Simulation summary

Ga4AlAs2N3 (P1) | HSE06 (remark: doubtful: it includes the strain energy of another functional's geometry) | energy of mixing from Ga4AlN5 and Ga4AlAs5 in the I-4 structure 222.7 meV/atom